First-principles data

RPBE on r²SCAN+rVV10 geometries gives a zero-bias MIM junction of FE Hf0.5Zr0.5O2(001) (Pca2_1) with W(110) on both sides (8-cation-plane ordered-alloy film, bcc W electrodes strained to the film's in-plane lattice, abrupt monodomain model, P referenced to cubic fluorite, top electrode's interfacial plane replaced by Nb) (remark: not checked against measurements) a difference between the polarities in the two interfaces' mean electron barrier (polarized up minus down) of -0.24 eV and an energy difference between the polarities (polarized up minus down) of 0.67 J/m². r²SCAN+rVV10 predicts that a shorted metal-ferroelectric-metal structure of Pca2_1 ZrO2(001) with Ti-terminated TiN(111) as top and bottom electrodes (8 cation planes thick, rock-salt TiN strained to fit the film, abrupt single-domain model, polarization counted from cubic fluorite, with 1 O added for each outermost cation at its top interface) (remark: not checked against measurements) has a difference between the polarities in the two interfaces' mean electron barrier (polarized up minus down) of 0.13 eV, an energy difference between the polarities (polarized up minus down) of -0.31 J/m² and a voltage on the top electrode that makes both polarities equally stable (to first order) of 0.31 V. r²SCAN+rVV10 predicts that a shorted parallel-plate capacitor made of (0001)-oriented WZ Al0.67Sc0.33N and (111)-oriented, titanium-terminated TiN electrodes (8 cation planes thick, ordered alloy with zigzag chains of the rarer cation, rock-salt TiN strained to fit the film, abrupt single-domain model, with Sc in place of all the outermost cations at its top interface) (remark: not checked against measurements; the electrode is strained by up to 5.6%; carriers spilled into the film in r2SCAN+rVV10, so barriers and fields reflect a pinned band edge, not the interface) has a difference between the polarities in the two interfaces' mean electron barrier (polarized up minus down) of 0.40 eV and a voltage on the top electrode that makes both polarities equally stable (to first order) of -0.19 V. TASK on r²SCAN+rVV10 geometries gives the Mo(110)/wz-Al0.67Sc0.33N(0001)/Mo(110) heterostructure under short-circuit conditions (8 cation planes thick, ordered alloy with zigzag chains of the rarer cation, bcc Mo strained to fit the film, single domain, with Y in place of all the outermost cations at its top interface) (remark: not checked against measurements; an interface reacted; carriers spilled into the film in r2SCAN+rVV10, so barriers and fields reflect a pinned band edge, not the interface) a difference between the polarities in the two interfaces' mean electron barrier (polarized up minus down) of 1.01 eV. LDA on r²SCAN+rVV10 geometries predicts that a shorted capacitor of polar (Pca21) Hf0.5Zr0.5O2 (111) between Rh(111) electrodes (6 cation planes thick, ordered alloy, fcc Rh strained to fit the film, abrupt single-domain model, polarization counted from cubic fluorite, with 1/2 O added for each outermost cation at its top interface) (remark: not checked against measurements) has a difference between the polarities in the two interfaces' mean electron barrier (polarized up minus down) of 0.08 eV and an energy difference between the polarities (polarized up minus down) of -0.46 J/m².